{"formula": "perite BiClO2Pb", "xc": "r2SCAN", "remark": "doubtful: two programs disagree under PBEsol", "average lattice thermal conductivity of the isotopically pure crystal at 300 K [W/mK]": 2.619}